Crystal  Symmetry  System  Method  Remark  E_rel (reference: P-6m2 ordering, 50% unlike pairs) [meV/atom]
AuCdSn2 intermetallic  #187  ordering with P-6m2 symmetry, 25% of pairs unlike  r²SCAN+D3(BJ)  doubtful: it includes the strain energy of another functional's geometry  6.971